{"formula": "gaseous Cu(NH2)(acac)", "case": "name: (acetylacetonato)(amido)copper", "xc": "G0W0@ωB97X-D3(BJ)//ωB97X-D3(BJ)", "remark": "not checked against measurements", "binding energy of occupied level 13 (counted from the highest, with levels of like energy grouped) [eV]": 11.5, "binding energy of occupied level 14 (counted from the highest, with levels of like energy grouped) [eV]": 11.5, "binding energy of occupied level 15 (counted from the highest, with levels of like energy grouped) [eV]": 12.5, "binding energy of occupied level 16 (counted from the highest, with levels of like energy grouped) [eV]": 12.7, "binding energy of occupied level 17 (counted from the highest, with levels of like energy grouped) [eV]": 12.7, "binding energy of occupied level 18 (counted from the highest, with levels of like energy grouped) [eV]": 13.1}
{"formula": "SiMe3(NHSiMe3) adsorbed on amorphous HfO2 with 6.7 F per nm²", "case": "molecularly adsorbed at 0.84 per nm²", "xc": "rev-vdW-DF2//r2SCAN+rVV10", "remark": "not checked against measurements; one small patch, and a learned potential made the glass; the surface is metastable, as it has a lower form", "adsorption energy (negative if bound) [eV]": -1.27}
{"formula": "V_Ge near the SiO2/Si0.5Ge0.5(001) interface with Si0.5Ge0.5 coherently strained to Si", "case": "9.1 Å from interface 2 on the Si0.5Ge0.5 side, at a site with 2 Ge and 2 Si nearest neighbours", "xc": "r²SCAN", "remark": "one site in one model; a nearby site is lower; a lower state of another sort isn't counted; not converged with the cell's size; the same calculation in HSE06 missed its lab check", "effective correlation energy U (charge -1) [eV]": 0.40, "effective correlation energy U (charge -2) [eV]": 0.42, "effective correlation energy U (charge -3) [eV]": 0.28}
{"formula": "α-cristobalite SiO2(101) with 4.9 single silanols per nm²", "case": "band of the rock of CH3 bonded to Ga (mixed with the motion of the slab's own bonds; 4 modes per cell) at the reacting site after the step O-SiMe3* + GaMe3 → O-GaMe2* + SiMe4 (earlier: SiMe3(NMe2) binds at O-H and loses NMe2 as HNMe2), 1.6 nm² cell", "xc": "PBEsol", "remark": "not checked against measurements; the product may have lower forms; less sure, as it couples to atoms that were held; rough, from few k-points", "infrared intensity (per cell, summed over both in-plane directions) [km/mol]": 380}
{"formula": "uncovered AlN(10-10)", "case": "band of the Al-N stretch of N bonded to Al and two C (one mode per cell) at the reacting site after the step Hf(NMe2)4 → Hf(NMe2)3* + NMe2*, simulation cell of 0.9 nm²", "xc": "HSE06-D3(BJ)", "remark": "the product may have lower forms; less sure, as it couples to atoms that were held", "harmonic wavenumber [cm-1]": 610}
{"formula": "CH3Br adsorbed on the ScSi (010) face terminated by scandium and silicon (c axis shortest, b axis longest)", "xc": "RPBE//rev-vdW-DF2", "remark": "the same calculation in rev-vdW-DF2 missed its lab check", "adsorption energy (negative if bound) [eV]": -0.19, "formation energy (against CH4(g), HBr(g) and H2(g)) [eV]": 0.65}
{"formula": "Cu-Al compound Cu3Al", "sg": "Pmmn", "case": "freestanding 1.26-nm-thick (100)-oriented thin film, 6 atomic planes thick, axes chosen so that a is shorter than b", "xc": "r²SCAN", "remark": "this method missed its lab check on elements' work functions", "work function [eV]": 4.88}
{"formula": "interstitial H near the interface of SiO2 on relaxed Si0.25Ge0.75(001)", "case": "1.2 Å from interface 2 in a-SiO2, bonded to 1 Ge for q = +1 and to 1 Si for q = -1", "xc": "HSE06", "remark": "one site in one model; a metastable level; its rebonding leaves an atom further out short of a bond; its depth differs with its charge; this method missed its lab check", "transition level above valence band of Si0.25Ge0.75 (0/-1) [eV]": 0.09, "transition level below conduction band of Si0.25Ge0.75 (0/-1) [eV]": 0.74, "transition level above valence band of amorphous SiO2 (0/-1) [eV]": 4.47, "transition level below conduction band of amorphous SiO2 (0/-1) [eV]": 3.00}
{"formula": "cyclo[C(CH)CCHCHCH] on the Si-terminated ZrSi2 (021) facet (axis convention c < a < b)", "xc": "rev-vdW-DF2", "shortest bond from adsorbate C to surface Si [Å]": 1.83, "shortest bond from adsorbate C to surface Zr [Å]": 2.49, "longest C-C bond length within the adsorbate [Å]": 1.50}
{"formula": "amorphous Al3O3N network", "case": "reaction Al-N + H2 → Al-H + H-N of one molecule with one Al-N bond, single site chosen for low TS energy, bond length: 2.04 Å, attacked Al coordination: 1 O + 3 N, leaving N coordination: 4 Al, angles to the bond at that N: 107°, 110°, 112°", "xc": "rev-vdW-DF2 on r2SCAN+rVV10 geometries", "remark": "not checked against measurements; a learned potential made the glass; the search is unsure in glasses with a metal", "energy of the molecule beside the bond before it reacts (relative to the free gas and the empty glass) [eV]": 0.73}
{"formula": "reaction [Bi(C2H3N3)(H2O)7]³⁺ + C2H3N3 ⇌ [Bi(C2H3N3)2(H2O)6]³⁺ + H2O in aqueous solution", "case": "ligand, in any protonation state: 1,2,4-triazole", "xc": "ωB97M-V/SMD//B3LYP-D4 with no outer waters", "remark": "this method missed its lab check; the method's mean absolute error on like measurements is 9.3 log units", "log10 of the binding constant at 25 °C": -0.2, "standard Gibbs energy of reaction at 25 °C [kJ/mol]": 1.0}
{"formula": "gaseous IrO2Cl2", "case": "name: dichlorodioxoiridium", "xc": "G0W0@ωB97X-D3(BJ)//ωB97X-D3(BJ)", "remark": "not checked against measurements", "binding energy of occupied level 7 (counted from the highest, with levels of like energy grouped) [eV]": 12.9, "binding energy of occupied level 8 (counted from the highest, with levels of like energy grouped) [eV]": 13.2, "binding energy of occupied level 9 (counted from the highest, with levels of like energy grouped) [eV]": 13.4, "binding energy of occupied level 10 (counted from the highest, with levels of like energy grouped) [eV]": 13.5, "binding energy of occupied level 11 (counted from the highest, with levels of like energy grouped) [eV]": 13.9, "binding energy of occupied level 12 (counted from the highest, with levels of like energy grouped) [eV]": 14.9}
{"formula": "polar Pca2₁ Hf0.5Zr0.5O2 containing Sr on 3.12% of cation sites together with compensating O-site vacancies on 1.56% of O sites", "case": "(111) film, in-plane biaxial strain +3%, a single quasi-random Zr16Hf15SrO63 configuration, best (lowest) unconstrained path found for reversing P in 32 f.u.", "xc": "r2SCAN+rVV10", "remark": "not checked against measurements; the saddle is unconfirmed", "switching barrier [meV per formula unit]": 11.1}
{"formula": "CH4 adsorbed on Si(111)-(1×1)-F with monolayer F termination of the top Si atoms", "case": "molecularly adsorbed at 0.87 per nm²", "xc": "ωB97M-V//r2SCAN+rVV10", "remark": "not checked against measurements; an idealized termination", "adsorption energy (negative if bound) [eV]": -0.09}
{"formula": "the reaction Mo(N(CH3)2)4* → Mo(N(CH3)2)3* + N(CH3)2* on Mo(321) precovered with 10.8 H per nm²", "case": "1.67 nm² cell", "xc": "optB88-vdW//rev-vdW-DF2", "remark": "the same calculation in rev-vdW-DF2 missed its lab check on clean surfaces' barriers", "activation barrier from the adsorbed reactant [eV]": 0.28, "energy of the transition state relative to the gas-phase reactant [eV]": -2.52}
{"formula": "Al", "sg": "Fm-3m", "case": "randomly placed Pd atoms on Al sites, 2.9 per 100 lattice sites", "xc": "PBEsol", "typical distance from Pd to the nearest Pd [Å]": 4.39, "typical distance from Pd to the nearest Al [Å]": 2.75, "typical distance from Al to the nearest Al [Å]": 2.81}
{"formula": "hexagonal lanthanum oxide", "case": "Si–H complex (Si_La–H_i), charge +1, spin 1/2, about C1 symmetry, nucleus: La with 7 O at 2.32 to 2.86 Å, 3.79 Å from the atom with the most spin", "xc": "HSE06", "remark": "hardly checked against measurements for such a metal; this charge is never the stable one; probably depends on the cell's size; the orbital term is left out, and may be large; the isotropic part lacks core polarization", "principal ¹³⁹La hyperfine value (smallest in size) [MHz]": 76.7, "principal ¹³⁹La hyperfine value (middle in size) [MHz]": 83.4, "principal ¹³⁹La hyperfine value (largest in size) [MHz]": 93.8}
{"formula": "c-indium oxide", "case": "N–Ti complex (N_O–Ti_In), charge +1, spin 1/2, on the In site with 6 O at a mean 2.19 Å, about C1 symmetry, nucleus: In with 5 O at 2.14 to 2.22 Å and 1 N at 2.21 Å, 2.21 Å from the atom with the most spin", "xc": "r2SCAN on HSE06 geometries", "remark": "this charge is never the stable one", "quadrupole coupling eQVzz/h of ¹¹⁵In [MHz]": 112, "net spin on the atom (in its Voronoi cell) [electrons]": -0.006}
{"formula": "amorphous ternary oxide containing indium and gallium in a mole ratio of 1 to 2", "case": "Ga atom (neighbours O at 1.81, 1.84, 1.85 and 1.89 Å; nearest metal Ga at 2.91 Å), quenched, defect-free, sample ID 4", "xc": "r2SCAN ΔSCF", "remark": "not checked against measurements; a learned potential made the glass", "core-level Ga 2p binding-energy shift (relative to its element's mean in the defect-free film) [eV]": -0.24}
{"formula": "tungsten (W)", "sg": "Im-3m", "case": "substitutional Os on the W site at the 1/2⟨111⟩ 71° mixed dislocation, b = 1/2⟨111⟩, line direction ⟨111⟩, slip plane (110), defect spacing of 8.2 Å along the line", "xc": "PBEsol", "distance from Os to its nearest atom (in the bulk) [Å]": 2.74, "Löwdin charge of Os (in the bulk) [e]": 0.26}
{"formula": "CH3OH(ad) → CH2OH(ad) + H(ad) on Cp/Ru(0001) (Cp precoverage 1.3 × 10¹⁴ cm⁻²)", "case": "A = 1.59 nm²", "xc": "harmonic transition-state theory on rev-vdW-DF2", "remark": "this method missed its lab check on clean surfaces' barriers; any barrier to entering the layer is left out", "log10 of the reaction probability per collision from the gas (300 °C, if the layer doesn't block it)": -3.4}
{"formula": "wurtzite Zn0.67Mg0.33O with Be on 4.17% of the cation sites", "case": "stress-free, one quasi-random Zn30Mg16Be2O48 cell", "xc": "PBEsol", "remark": "not checked against measurements", "electromechanical coupling kt² [%]": 10.9}
{"formula": "Nb-for-Hf substitution in amorphous Hf41Si11N48", "case": "averaged over the different sites", "xc": "r²SCAN", "remark": "not checked against measurements; a learned potential made the glass", "substitution energy (against bulk Nb and bulk Hf) [eV]": 1.41}
{"formula": "reaction AlH(CH3)2* → AlH(CH3)* + CH3* on Al-terminated γ-TiAl(110) precovered with 7.3 I per nm²", "case": "A = 1.37 nm²", "xc": "r2SCAN+rVV10//rev-vdW-DF2", "remark": "the same calculation in rev-vdW-DF2 missed its lab check on clean surfaces' barriers; the layer has a lower arrangement that the search missed; the barrier may be too high, as the path starts above the reactants' lowest state; the surface itself rearranges; counts from the reactant's rearranged layer; the top may be too high, as its layer is in a higher form than the reactant's; the search may have missed a lower arrangement of the layer; may include a further rebuilding of the surface; any barrier to entering the layer is left out; no saddle was found on the path; the slab's lower magnetic state isn't used", "energy of the proposed path's top relative to the gas-phase reactant [eV]": -0.19}
{"formula": "diffusion of the pair of substitutional Mo and a vacancy on Ti sites in bulk C54 TiSi2", "xc": "RPBE", "remark": "not checked against measurements", "migration barrier [eV]": 4.86}
{"formula": "ZnInGaO4", "sg": "R3m", "case": "Au on In's site, ordered model, charge +2, no free-carrier scattering, 1e20 defects/cm³", "xc": "HSE06 (partly with r2SCAN force constants) + T-matrix and Boltzmann transport", "remark": "the same calculation in r2SCAN missed its lab check on dopants that give free carriers; the defect's scattering is probably a little low; the change in the bonds probably reaches beyond the atoms calculated; the real, disordered material conducts heat much less well", "mean phonon-defect scattering rate from the force-constant change alone (0.5 THz) [ns⁻¹]": 0.030, "mean phonon-defect scattering rate from the force-constant change alone (1 THz) [ns⁻¹]": 0.46, "mean phonon-defect scattering rate from the force-constant change alone (1.5 THz) [ns⁻¹]": 2.6, "mean phonon-defect scattering rate from the force-constant change alone (2 THz) [ns⁻¹]": 11}
{"formula": "1st TS of Al-N scission in AlN wet etching (etchant HF, water solvent, cluster model Al(OH)2(H2O)-NHAl(OH)2(H2O))", "case": "3 further explicit waters, etchant at 1 mol/L, a path on which the metal first binds the new group; at this point: Al-F forms", "xc": "B3LYP-D4/C-PCM", "Al-N distance (bond to the leaving group) [Å]": 1.908, "magnitude of the imaginary frequency [cm-1]": 94, "Al-F distance (forming bond) [Å]": 2.594, "angle between the forming bond and the bond to the leaving group [degrees]": 78}
{"formula": "hydroxylated β-Ga2O3(010) with 5.8 terminal and 5.8 bridging OH per nm²", "case": "etch step *Ga + *OH + HBr(g) → *Ga-Br + H2O(g) (HBr turning OH into H2O), in-plane cell area of 1.37 nm²", "xc": "rev-vdW-DF2//r2SCAN+rVV10", "remark": "not checked against measurements", "adsorption energy before reaction (negative if bound) [eV]": -0.36, "reaction energy (from the separated reactants to the separated products) [eV]": -0.11, "reaction energy (from the separated reactants to the separated products, at the best site found) [eV]": -0.67, "reaction energy (from the separated reactants to the adsorbed products, before desorption) [eV]": -1.34}
{"formula": "individual Mg atom on the (0001) surface of Hf", "xc": "PBEsol", "distance to the nearest Hf atom (at its lowest site) [Å]": 3.00, "height above the clean surface's outermost atom (at its lowest site) [Å]": 2.37, "magnitude of its Hirshfeld spin moment (at its lowest site) [μB]": 0.00}
{"formula": "amorphous ternary oxide containing indium and gallium in a mole ratio of 2 to 1", "case": "In atom (bonded to 6 O at 2.16 to 2.39 Å), quenched, defect-free, sample ID 8", "xc": "r2SCAN with semicore states", "remark": "such values missed their lab check, which had only other elements; a learned potential made the glass", "quadrupole coupling C_Q of ¹¹⁵In [MHz]": 211}
{"formula": "β-phase Si3N4 (0001) surface with areal densities of 6.0 NH2/nm² and 6.0 NH/nm²", "case": "band of the rock of NH2 bonded to Si (one mode per cell) at the reacting site after the step N-H* + HfCl4 → N-HfCl3* + HCl, simulation cell of 1.5 nm²", "xc": "PBEsol", "remark": "not checked against measurements; the product may have lower forms; less sure, as it couples to atoms that were held", "infrared intensity (per cell, field normal to the surface) [km/mol]": 4.3}
{"formula": "shorted metal-ferroelectric-metal structure of Pca2_1 Hf0.5Zr0.5O2(001) with Mo(110) as top and bottom electrodes", "case": "8 cation planes thick, ordered alloy, bcc Mo strained to fit the film, abrupt single-domain model, polarization counted from cubic fluorite, with Pt in place of the metal of the electrode's first plane at its top interface, at the top electrode", "xc": "r2SCAN+rVV10", "remark": "this method missed its lab check; an electrode reconstructed; includes any change in the interface's bonding", "change in the electron barrier on polarization switching (pointing away from the electrode minus toward it) [eV]": -1.01, "effective screening length [Å]": -0.077}